First-principles data

FrCuPuSe<sub>3</sub> (No. 63) | r2SCAN+rVV10 | formation energy -1.35 eV/atom
Th<sub>6</sub>Mn<sub>23</sub> (No. 225) | r2SCAN meta-GGA | mean Bader basin volume (Th) 26.0 Å³ | mean Bader basin volume (Mn) 16.3 Å³
ScRhPtIn (No. 119) | r2SCAN meta-GGA | field gradient Vzz (In) -1.45 ×10²¹ V/m² | field gradient's asymmetry (In) 0.00 | quadrupole coupling size (In) 27.0 MHz | highest NQR line (In) 4.50 MHz
FeNiPd6 (P4/mmm) | r2SCAN meta-GGA | reflectance (450 nm) 64 % | reflectance (550 nm) 68 % | reflectance (633 nm) 73 % | reflectance (650 nm) 74 %
YSc3O (P21/c) | r2SCAN meta-GGA | states at the Fermi level 0.64 per eV per atom
La<sub>4</sub>Zn<sub>2</sub>S (No. 12) | r2SCAN meta-GGA | electrons per atom (filled shells, S 3p) 4.4 | band centre from the Fermi level (filled shells, S 3p) -4.44 eV
Ni21B6Sb2 (Fm-3m) | r2SCAN meta-GGA | net spin moment (with spin-orbit coupling) 1.04 μB per formula unit
Rb<sub>3</sub>MnF<sub>7</sub> (No. 127) | r2SCAN + spin-orbit coupling | magnetic anisotropy constant -0.019 MJ/m³ | magnetic anisotropy energy -0.023 meV per magnetic atom | spin magnetisation 0.19 T